Ag₅(BF₄)F₄ [I4̄, No. 82] by HSE -> calculated direct gap Eg^dir 2.59 eV, calculated band gap with SOC 2.44 eV
SmIr₂Si₂ [I4/mmm, No. 139] by r²SCAN -> ωp 4.46 eV, vF,rms 5.57 ×10⁵ m/s, electrical resistivity times electron MFP 16.4 ×10⁻¹⁶ Ω m², lowest plasma frequency ωp 3.84 eV, Drude plasma energy (maximum over directions) 5.50 eV, figure of merit ρλ along the optimal transport axis 11.8 ×10⁻¹⁶ Ω m²
SrY₃S₄ [Cmmm, No. 65] by r²SCAN -> worst-axis ρ0λ 16.9 ×10⁻¹⁶ Ω m²
Sr2Pd3AuSi4 [P-4m2] by r²SCAN -> atomic volume 18.8 Å³/atom
Tl₄Y₃BiSe₈ [R3̄m, No. 166] by r²SCAN+rVV10 -> electric field gradient Vzz at Y 0.90 ×10²¹ V/m², asymmetry parameter of the electric field gradient at Y 0.51, electric field gradient Vzz at Bi -6.39 ×10²¹ V/m², asymmetry parameter of the electric field gradient at Bi 0.00, Bi NQCC (absolute value) 65.2 MHz, highest zero-field quadrupole resonance frequency of the Bi nuclei 10.9 MHz
NiTcO₅ [C2/c, No. 15] by HSE -> calculated direct gap Eg^dir 2.27 eV
Zr₆MnAu [I4/mmm, No. 139] by r²SCAN -> density of states at the Fermi level with spin-orbit coupling 0.96 per eV per atom
Ge₂ON₂ [Cmc2₁, No. 36] by r²SCAN -> inverse volume compressibility 84.8 GPa